Simulation summary

With r²SCAN, we obtain for V_Cd[0] (site 5 of 7) in Cd₇S₂Se₆Sn (P1) (32-atom cell, from the pure elements) a formation energy of 1.46 eV.
Calculations on a neutral N interstitial in Pt4Cu3Sn (I4/mmm) (32-atom cell, from the pure elements) with r²SCAN yield a formation energy of 3.23 eV.
With r²SCAN, we obtain for V_Ag[0] (next to 6 Al and 3 Zr) in ZrAgAl intermetallic (P31m) (27-atom cell, from the pure elements) a formation energy of 0.95 eV.
Calculations on V_Al[0] in Pt₂Pd₅Al intermetallic (Pbam) (32-atom cell, from the pure elements) with r2SCAN+SOC (remark: doubtful: it includes the strain energy of another functional's geometry) yield a formation energy of 3.78 eV.
Calculations on V_Li[0] in LiLuNiSn intermetallic (F4̄3m) (32-atom cell, from the pure elements) with HSE06 (remark: doubtful: it includes the strain energy of another functional's geometry) yield a formation energy of 0.14 eV.
With optB88-vdW, we obtain for a neutral Al-on-As antisite (next to 6 In) in In3AlAs4 (R-3m) (32-atom cell, from the pure elements) (remark: doubtful: it includes the strain energy of another functional's geometry) a formation energy of 0.62 eV.
Calculations on a neutral Hg vacancy (site 1 of 2) in Hg2Zn5S6Te (R3m) (42-atom cell, from the pure elements) with PET-OMat-S (machine-learned potential) yield a formation energy of 1.59 eV.
With r2SCAN+rVV10, we obtain for V_S[0] in Hf₂SSe₇Zr₂ (P3m1) (48-atom cell, from the pure elements) (remark: doubtful) a formation energy of 4.31 eV.
Calculations on V_Se[0] in S₂SeTeZn₄ (Pmm2) (32-atom cell, from the pure elements) with r²SCAN yield a formation energy of 3.60 eV.
With r²SCAN, we obtain for V_Sn[0] (site 3 of 4) in Y₃Sn₇ intermetallic (Cmmm) (30-atom cell, Y-rich) a formation energy of -0.11 eV.
Calculations on a neutral Au-on-Ag antisite in Mg2Au4AgZn (P4/mmm) (32-atom cell, from the pure elements) with PET-MAD-S 1.6 (machine-learned potential) yield a formation energy of -0.10 eV.
Calculations on Nᵢ[0] in nickel gallium germanide Ni₄Ga₃Ge (R3) (32-atom cell, from the pure elements) with LDA (remark: doubtful: it includes the strain energy of another functional's geometry) yield a formation energy of 1.97 eV.